First-principles data

[CCSD(T)//ωB97X-D3(BJ)] reaction IrO₂I₂(g) → IrO₂I(g) + I(g) (remark: not checked against measurements; some of this molecule's thresholds have a large triples correction): bond dissociation energy at 0 K = 0.33 eV
[CCSD(T)//ωB97X-D3(BJ)] gas-phase dissociation SiMe2(CF3) → SiMe(CF3) + CH3 (remark: not checked against measurements): bond dissociation energy at 0 K = 2.67 eV
[r2SCAN-D4//ωB97X-D3(BJ)] reaction HNiPr₂(g) → (CH₃)₂CHNHC(CH₃)₂(g) + H(g), parent molecule: diisopropylamine (remark: not checked against measurements): bond dissociation energy at 0 K = 3.53 eV
[PBE0-D3(BJ)//ωB97X-D3(BJ)] gas-phase dissociation MgHEt → MgH + C2H5 (remark: not checked against measurements): bond dissociation energy at 0 K = 2.22 eV
[B2GP-PLYP-D3(BJ)//ωB97X-D3(BJ)] gas-phase dissociation SiEtF3 → SiEtF2 + F (remark: not checked against measurements): bond dissociation energy at 0 K = 6.97 eV
[PBE0-D3(BJ)//ωB97X-D3(BJ)] gas-phase dissociation Ge(OH)(dmamp) → Ge(dmamp) + OH, dmamp: 1-dimethylamino-2-methyl-2-propoxo (remark: not checked against measurements): bond dissociation energy at 0 K = 4.27 eV
[r2SCAN-D4//ωB97X-D3(BJ)] reaction CFCl(g) → CCl(g) + F(g) (remark: not checked against measurements): bond dissociation energy at 0 K = 4.93 eV
[B2GP-PLYP-D3(BJ)//ωB97X-D3(BJ)] reaction V(O)H(g) → VO(g) + H(g) (remark: not checked against measurements): bond dissociation energy at 0 K = 2.39 eV
[PBE0-D3(BJ)//ωB97X-D3(BJ)] the gas-phase dissociation SnCl2(thf) → SnCl2 + THF, thf: tetrahydrofuran (remark: not checked against measurements): bond dissociation energy at 0 K = 0.83 eV
[ωB97M-V//ωB97X-D3(BJ)] gas-phase dissociation GaF3(NHMe2) → GaF3 + HNMe2 (remark: not checked against measurements): bond dissociation energy at 0 K = 1.82 eV
[B2GP-PLYP-D3(BJ)//ωB97X-D3(BJ)] gas-phase dissociation GaMe2(SiMe3) → GaMe(SiMe3) + CH3 (remark: not checked against measurements): bond dissociation energy at 0 K = 3.06 eV
[CCSD(T)//ωB97X-D3(BJ)] gas-phase dissociation SiF3(OMe) → SiF2(OMe) + F (remark: not checked against measurements): bond dissociation energy at 0 K = 7.11 eV
[r2SCAN-D4//ωB97X-D3(BJ)] gas-phase dissociation RhCp(CO)(NCMe) → RhCp(CO) + MeCN, NCMe: acetonitrile (remark: not checked against measurements; a ground state's spin is unsure): bond dissociation energy at 0 K = 1.52 eV
[B2GP-PLYP-D3(BJ)//ωB97X-D3(BJ)] the gas-phase dissociation GeH3(OMe) → GeH2(OMe) + H (remark: not checked against measurements): bond dissociation energy at 0 K = 3.45 eV
[r2SCAN-D4//ωB97X-D3(BJ)] reaction GaH₂(OH₂)(g) → GaH(OH₂)(g) + H(g) (remark: not checked against measurements): bond dissociation energy at 0 K = 1.97 eV
[PBE0-D3(BJ)//ωB97X-D3(BJ)] gas-phase dissociation ZrCpMe2 → ZrMe2 + Cp (remark: not checked against measurements; a ground state's spin is unsure): bond dissociation energy at 0 K = 4.44 eV